Calculated properties

[LAK on r2SCAN geometries] amorphous InGaZnO4 generated with a cooling rate of 270 K/ps, O atom (bonded to 1 Ga and 3 Zn; 2.53 Å from the defect) at an O vacancy holding two H (charge 0; as two H on metals; the missing O was bonded to 1 In, 1 Ga and 2 Zn; nearest metals Ga at 1.8 Å, Zn at 2.0 Å, In at 2.2 Å, Zn at 2.3 Å and In at 3.6 Å) (remark: such values missed their lab check; a learned potential made the glass; the sign means little, as η is near 1): ¹⁷O quadrupolar coupling constant C_Q = -2.06 MHz